formula, space group, system, theory, remark, energy relative to the unstrained cell [meV/atom], "uniaxial stress, positive in tension [GPa]"
SrV10O15, Cmce, "+3% uniaxial strain along [010], other dimensions held", MACE-MPA-0 (machine-learned potential), doubtful: it relaxed to a cell whose proportions differ from the given one's by over 8%, 7.149, 6.579